First-principles data

- Si2N2O in Cmc21, substitutional Cl impurity at the O site, 1 in 6: DFT (PBE) substitution energy 6.5 eV
- Mn in Fm-3m, Ni at a substitutional site, 1 in 27: DFT (r2SCAN) (remark: doubtful) substitution energy 0.1 eV
- SnAu5 in R32, substitutional Sb impurity at the Sn site, 1 in 4: DFT (PBE) (remark: doubtful: it includes the strain energy of another functional's geometry) substitution energy 0.4 eV
- AgCa in Cmcm, substitutional Cu impurity at the Ag site, 1 in 12: DFT (PBE) substitution energy 0.5 eV